Simulation summary

β-Si3N4 [P63/m], C on Si's site next to a vacancy of N, charge -2, spin 1/2, on the N site with 3 Si at a mean 1.74 Å, about C1 symmetry, nucleus: C with 2 N at 1.45 to 1.47 Å and 1 Si at 1.97 Å, part of the defect and with the most spin
functional: r2SCAN on HSE06 geometries
N↑ − N↓ in the atom's Voronoi cell: 0.698 electrons

the aqueous equilibrium [Al(H2O)6]³⁺ + NH2OH ⇌ [Al(NH2OH)(H2O)5]³⁺ + H2O, ligand, in any protonation state: hydroxylamine
functional: r2SCAN-D4/SMD//B3LYP-D4 with 12 explicit outer waters
remark: the same calculation in ωB97M-V/SMD missed its lab check; the method's mean absolute error on like measurements is 1.9 log units
log10 of the complex formation constant at 25 °C: 4.7

AlSb [F-43m], intrinsic stacking fault on (111), under 2% compressive biaxial strain in the plane
functional: r2SCAN meta-GGA
dilatation normal to the fault plane: 0.019 angstrom
electron potential energy discontinuity at the fault, positive if higher on the cation-face side: -0.001 eV

a-InZnO (In:Zn = 1:2), random atom, free of defects
functional: r2SCAN ΔSCF
remark: not checked against measurements; a learned potential made the glass
mean In 3d core-level binding-energy shift over 4 sites (relative to the In mean in the defect-free film): 0.01 eV
lowest In 3d core-level shift among 4 sites, relative to the mean In 3d binding energy of the defect-free film: -0.20 eV
In 3d core-level binding energy shift relative to the In average in the defect-free film (maximum over 4 sites): 0.22 eV
1σ spread of the In 3d core-level binding-energy shift over 4 sites: 0.20 eV
mean O 1s core-level binding-energy shift over 16 sites (relative to the O mean in the defect-free film): 0.04 eV
lowest O 1s core-level shift among 16 sites, relative to the mean O 1s binding energy of the defect-free film: -0.41 eV

amorphous InGaZnO4 (a-InGaZnO4), O atom (bonded to 2 Ga and 2 Zn; 3.48 Å from the defect) at an O vacancy holding one H (charge +1; as H on metal; the missing O was bonded to 2 In, 1 Ga and 1 Zn; nearest metals Ga at 2.0 Å, In at 2.3 Å, Zn at 2.3 Å, In at 2.4 Å and Zn at 3.3 Å)
functional: r2SCAN meta-GGA
remark: such values missed their lab check; a learned potential made the glass
nuclear quadrupole coupling constant C_Q of ¹⁷O: 4.41 MHz
η_Q: 0.56

HfCp(NMe2)3 adsorbed on bare TiN(100), intact molecule, surface coverage 0.86 nm^-2
functional: r2SCAN+rVV10
energy cost of deforming the surface to its adsorbed geometry: 0.76 eV
adsorbate distortion energy: 3.19 eV
adsorbate-surface interaction energy E_int at the adsorbed geometry: -6.02 eV
nonlocal dispersion component of E_ads: -1.33 eV

I atom elimination from SnHI2 upon gas-phase electron capture to leave the SnHI⁻ anion
functional: CCSD(T)//ωB97X-D3(BJ)
remark: not checked against measurements
thermodynamic energy threshold E_thr at 0 K: -0.31 eV

the reaction RuCl2(CO)3* + SiH3* → RuCl(CO)3* + SiH3Cl* on Ru/Si-terminated CsCl-type RuSi(110)
functional: rev-vdW-DF2
remark: a lower path, on which other bonds change too, may exist; a much lower path may exist
length of the breaking Ru-Cl bond in the transition state: 2.58 angstrom
Cl···Si distance in the TS geometry (bond making): 3.11 angstrom
magnitude of the imaginary frequency at the transition state in the rigid-slab approximation: 127 1/cm
net QTAIM charge on the adsorbate in the transition state: -0.61 e
zero-point energy correction to the forward activation energy: -0.02 eV

Ni(CO)2(PH3)⁺ → Ni(CO)(PH3)⁺ + CO (gas phase)
functional: ωB97M-V//ωB97X-D3(BJ)
remark: not checked against measurements; unsure, as CCSD(T) disagrees; the double hybrid and the other functionals disagree
energy change on dissociation at 0 K: 0.88 eV

the reaction AlCl* → Al* + Cl* on Al-terminated RuAl(100)
functional: rev-vdW-DF2
remark: this method puts whole depositions too far uphill
reaction energy at infinite separation of the adsorbed species: -0.10 eV

Mg + Cl system (two neutral atoms in free space), spin treatment: unrestricted, state: lowest found
functional: scalar-relativistic r2SCAN
⟨S²⟩ at 1.5 Å: 0.75
⟨S²⟩ at 1.6 Å: 0.75
⟨S²⟩ at 1.8 Å: 0.75
⟨S²⟩ at 2 Å: 0.75

gaseous Ru(C6H6)(chd), name: (benzene)(1,3-cyclohexadiene)ruthenium
functional: ωB97M-V//ωB97X-D3(BJ)
change in cation energy upon geometry optimization from the neutral structure: -0.64 eV